Simulation summary

gaseous MoO2Br (name: bromodioxomolybdenum) was studied in ωB97M-V//ωB97X-D3(BJ) (remark: a ground state's spin is unsure; spin-contaminated), where its energy of the relaxed anion relative to the anion at the neutral geometry equals -0.37 eV.